Calculated properties

[RPBE//rev-vdW-DF2] c-[CCHCHCHCHCH]* + O* → c-[CCCHCHCHCH]* + OH* on Mo(110) (remark: not checked against measurements): surface reaction energy ΔE, each adsorbate in its own cell = 0.34 eV
[r2SCAN+rVV10] Ru(0001) (clean surface), reaction Ru(acac)2(CO)2 → Ru(acac)(CO)2* + acac* (Ru(acac)2(CO)2 = bis(acetylacetonato)dicarbonylruthenium) at a full inhibitor layer of (dimethylamino)trimethylsilane (bound by SiMe3(NMe2) → SiC5H14N* + ½ H2; 1.9 per nm²), 1.57 nm² periodic slab model (remark: not checked against measurements; the inhibitors move aside, over an unknown barrier): ΔE_rxn (separated reactants → adsorbed products) = -0.77 eV